{"formula": "Mg2ZnTe3", "sg": "Cc", "xc": "r2SCAN", "theoretical density [g cm⁻³]": 4.30, "signed distance to the hull of all other phases (positive above) [meV per atom]": 13, "E_coh [eV/atom]": 2.83}
{"formula": "Ti3InN", "sg": "#221", "xc": "r2SCAN", "theoretical density [g cm⁻³]": 6.13, "signed distance to the hull of all other phases (positive above) [meV per atom]": 28, "E_coh [eV/atom]": 5.22, "DOS at the Fermi level [per eV per atom]": 0.42, "expt.": "density = 6.15 g/cm³ (cubic, X-ray density)"}
{"formula": "rock-salt thorium monoarsenide", "xc": "LDA", "theoretical density [g cm⁻³]": 9.87, "signed distance to the hull of all other phases (positive above) [meV per atom]": -173, "DOS at the Fermi level [per eV per atom]": 0.66}
{"formula": "Li2PbGeS4", "sg": "I-42m", "xc": "r2SCAN+rVV10", "theoretical density [g cm⁻³]": 4.25, "signed distance to the hull of all other phases (positive above) [meV per atom]": -21, "E_coh [eV/atom]": 3.79, "expt.": "density = 4.244 g/cm³ (tetragonal, 173 K, calculated from X-ray cell)"}